crystal  space group  functional  remark  alloy formation enthalpy from the Pm3̄m parent compounds NiAl and CuAl [meV/atom]
Al₄NiCu₃  No. 229  DFT (PBEsol)  doubtful: it includes the strain energy of another functional's geometry  -28.31